According to SevenNet-l3i5 (machine-learned potential), layered perovskite dipotassium nickel tetrafluoride (sheared by +3.38% between the [100] and [001] axes) has an energy difference ΔE with respect to the unstrained lattice of 0.938 meV atom⁻¹ and a shear stress σs of 0.580 GPa.
According to PBE+D3(BJ), Hf₂ZrTiS₈ [No. 10] ([010] axis strained by +4.5%, remaining dimensions unchanged) has an energy difference ΔE with respect to the unstrained lattice of 17.46 meV atom⁻¹ and a uniaxial stress (tension positive) of 5.703 GPa.